formula, symmetry, theory, remark, result
cubic Bi1 Br6 Cu1 Rb2, "Fm-3m, #225", r²SCAN+rVV10, -, calculated electronic band gap 0.84 eV
tetragonal Mg3 Ti1 Zr12, "P4/mmm, #123", r2SCAN, -, average Bader volume of Mg 6.8 Å3; average Bader volume of Zr 26.6 Å3; average Bader volume of Ti 18.0 Å3
rhombohedral Ba1 Ir1 Ni2, "R3m, #160", r2SCAN, -, closest Ni–Ir contact distance 2.43 Å; shortest Ni–Ni distance 2.44 Å; closest Ba–Ni contact distance 2.90 Å
orthorhombic Er2 Ni2 Pb1, "Cmmm, #65", r2SCAN, "metallic, and in good metals electrons carry most of the heat", "Pugh's ductility index (B/G) 2.73; longitudinal wave velocity 3.41 km s⁻¹; shear sound velocity 1.69 km s⁻¹; Debye sound velocity v_D 1.90 km s⁻¹; Debye temperature (Θ_D) 208 K; κ_L,min 0.51 W/(m K)"
cubic Cu1 Ga1 Rh1 Zr1, "F-43m, #216", r2SCAN, -, Im ε_inter at ħω = 3 eV 15; Im ε_inter at ħω = 5 eV 14
tetragonal Ni12 W1 Zn3, "P4/mmm, #123", r2SCAN, -, magnetic moment 0.00 μB per atom
orthorhombic Co1 Ga4 Rh1 Y2, "Amm2, #38", r2SCAN, -, elastic stiffness C11 135 GPa; elastic stiffness C12 117 GPa; elastic stiffness C13 64.7 GPa; elastic stiffness C22 165 GPa; elastic stiffness C23 68.5 GPa; elastic stiffness C33 119 GPa
HfRuAl, Cmcm, r2SCAN, -, average Bader volume of Hf 14.4 Å3; average Bader volume of Ru 27.3 Å3; average Bader volume of Al 8.8 Å3